formula  space group  case  functional  remark  result
rhombohedral SrFe<sub>2</sub>HfO<sub>6</sub>  R32, rhombohedral  -  SevenNet-0 (machine-learned potential)  -  softest optical mode frequency at q = 0 (negative if unstable) -223.6 cm^-1
rhombohedral MgSnAs<sub>2</sub>  R3m, rhombohedral  -  SevenNet-0 (machine-learned potential)  -  softest optical mode frequency at q = 0 (negative if unstable) 54.64 cm^-1
HfGeO4  Pnc2  -  SevenNet-0 (machine-learned potential)  -  softest optical mode frequency at q = 0 (negative if unstable) 98.91 cm^-1
tetradymite-type Sb<sub>2</sub>SeTe<sub>2</sub>  R-3m, rhombohedral  uniaxially strained by +3% along [11-20]  PBE+D3(BJ)  -  softest optical mode frequency at q = 0 (negative if unstable) 48.69 cm^-1
tetragonal Ba<sub>2</sub>SbI  P4/mmm, tetragonal  -  DFT (PBE)  -  softest optical mode frequency at q = 0 (negative if unstable) 34.89 cm^-1
tetragonal ordered CuCd<sub>0.5</sub>Zn<sub>0.5</sub>O<sub>2</sub>  P4/mmm, tetragonal  -  SevenNet-l3i5 (machine-learned potential)  -  softest optical mode frequency at q = 0 (negative if unstable) 94.97 cm^-1
tetragonal Li<sub>3</sub>AgCl<sub>3</sub>Br  I4mm, tetragonal  uniaxially strained by +1% along [110]  DFT (PBE)  -  softest optical mode frequency at q = 0 (negative if unstable) 44.06 cm^-1; orientationally averaged electronic relative permittivity ε<sub>r</sub>,∞ 3.365
lonsdaleite (C)  P6<sub>3</sub>/mmc, hexagonal  -1% (0001) biaxial strain  DFT (PBEsol)  doubtful  softest optical mode frequency at q = 0 (negative if unstable) 535.6 cm^-1